DFT results

When substitutional N on the O site in amorphous In-Ga-O (In:Ga = 3:1) (average over sites) is calculated with DD-PBE0 (remark: a learned potential made the glass; not checked against measurements, and a related check on crystals missed; the sites that gave a value needn't be typical), the reaction energy of filling the O vacancy (negative if favourable) (from ½N2, charge 0 when empty and -1 when filled, Fermi level at the conduction band minimum) is 0.13 eV.
We ran r2SCAN on F on O's site in amorphous InGaZnO4 (cooled at 270 K/ps) (at an O site originally bonded to Ga at 1.83 Å, Zn at 2.02 Å, In at 2.14 Å, In at 2.21 Å) (remark: a learned potential made the glass; not checked against measurements; one site in one model) and found that its reaction energy of filling the O vacancy (negative if favourable) (from ½F2, charge 0 when empty and +1 when filled, Fermi level at the conduction band minimum) is -4.64 eV and its reaction energy of filling the O vacancy (negative if favourable) (from ½F2, charge +2 when empty and +1 when filled, Fermi level at the conduction band minimum) is -4.45 eV.
When the N_O defect in a-In-Ga-Zn-O with a cation ratio of In:Ga:Zn = 2:1:1 (O site originally coordinated by Zn (1.98 Å) and three In (2.07, 2.15 and 2.28 Å)) is calculated with HSE06 (remark: a learned potential made the glass; not checked against measurements, and a related check on crystals missed; one site in one model), the reaction energy of filling the O vacancy (negative if favourable) (from ½N2, charge 0 when empty and -1 when filled, Fermi level at the conduction band minimum) is 1.31 eV and the reaction energy of filling the O vacancy (negative if favourable) (from ½N2, charge +2 when empty and -1 when filled, Fermi level at the conduction band minimum) is 0.97 eV.
When the N_O defect in a-In-Ga-Zn-O with a cation ratio of In:Ga:Zn = 1:4:1 (oxygen position formerly bound to two zinc atoms at 1.96 and 1.98 Å, gallium at 2.02 Å and indium at 2.17 Å) is calculated with DD-PBE0 (remark: a learned potential made the glass; not checked against measurements, and a related check on crystals missed; one site in one model), the reaction energy of filling the O vacancy (negative if favourable) (from ½N2, charge 0 when empty and -1 when filled, Fermi level at the conduction band minimum) is -0.84 eV and the reaction energy of filling the O vacancy (negative if favourable) (from ½N2, charge +2 when empty and -1 when filled, Fermi level at the conduction band minimum) is -2.16 eV.